crystal  case  theory  remark  electron affinity [eV]
ordered TiS<sub>1.5</sub>Se<sub>0.5</sub>  nanosheet, fixed Hf<sub>2</sub>S<sub>3</sub>Se cell  r2SCAN+SOC  doubtful: the cells may differ in a second way, such as a distortion that only some of them made, so their differences needn't come from the stated change  5.6
ordered W<sub>0.5</sub>Mo<sub>0.5</sub>O<sub>3</sub>  nanosheet  DFT-LDA  doubtful  6.9
Bi3SbS3Te3  sheet, -2% biaxial strain in its plane  DFT (PBE)  doubtful  4.6
ScSbSe2Te  sheet  optB86b-vdW  doubtful  4.8
Pb2SSe  sheet  HSE06@PBE  doubtful  2.9
lead dichloride  nanosheet, fixed PbBr<sub>2</sub> cell  DFT (PBE)  -  4.3
Sc2SbAsSe3Te3  sheet  DFT (PBE)  doubtful  4.1
ordered In<sub>0.5</sub>Ga<sub>0.5</sub>S<sub>0.5</sub>Se<sub>0.5</sub>  nanosheet, biaxial strain ε<sub>∥</sub> = +1%  DFT-LDA  doubtful  4.7
Br1 I1 Sr1  nanosheet  DFT (r2SCAN)  doubtful  2.4
titanium(III) fluoride  nanosheet  DFT (r2SCAN)  -  4.7
CdI2  sheet  DFT (r2SCAN)  -  3.8
PbHgSe2  sheet, -1.5% biaxial strain in its plane  DFT (PBEsol)  -  5.0
WMoS4  sheet  DFT (r2SCAN)  -  4.2
InI  sheet, +0.5% uniaxial strain in its plane, at right angles to a shortest lattice vector  DFT (PBE)  -  2.8
As1 P1 Sb2 Se8  nanosheet  DFT-LDA  -  5.0
Mo1 S6 Ti1 W1  nanosheet, +1% in-plane uniaxial strain perpendicular to the shortest lattice vector, other dimensions fixed  PW91  -  5.9
GeTe  sheet, -1.5% biaxial strain in its plane  HSE06@PBE  -  3.3
Sn2S3Se  sheet  HSE06@PBE  doubtful  4.9
Bi1 Ge1 Sc1 Te4  nanosheet  DFT-LDA  doubtful  5.0
SnS2  sheet, +3% biaxial strain in its plane  DFT-LDA  -  5.6
ordered In<sub>0.5</sub>Ga<sub>0.5</sub>S  nanosheet  DFT (r2SCAN)  doubtful  4.3
indium monotelluride  nanosheet, fixed InSe cell  DFT (PBE)  -  3.7
ordered GaTe<sub>0.5</sub>Se<sub>0.5</sub>  nanosheet, +2% in-plane uniaxial strain perpendicular to the shortest lattice vector, other dimensions fixed  DFT (r2SCAN)  doubtful  4.2
Ga1 Li1 S1 Se1  nanosheet, fixed InGaSSe cell  DFT (PBE)  doubtful  5.6
C1 Ge2 O2  nanosheet, biaxial strain ε<sub>∥</sub> = -3%  PBE0@PBE  -  4.8
In1 Sb2 Sc1 Se6  nanosheet  DFT (PBE)  doubtful  4.8
Se1 Te1 W1  nanosheet, biaxial strain ε<sub>∥</sub> = +4.8%  rev-vdW-DF2  doubtful  4.7
Pt3 S2 Se3 Te1  nanosheet, biaxial strain ε<sub>∥</sub> = -2%  DFT (PBEsol)  -  4.2
Bi4Se3Te3  sheet, on the lattice of Bi4S3Te3  hybrid DFT (HSE06)  -  4.5
Bi2Te3  sheet  DFT (PBEsol)  -  4.4
Br6 Pb1 Ti1  nanosheet  DFT (PBE)  -  5.1
Bi4S3Te3  sheet, +2% uniaxial strain in its plane, at right angles to a shortest lattice vector  DFT-LDA  doubtful  4.7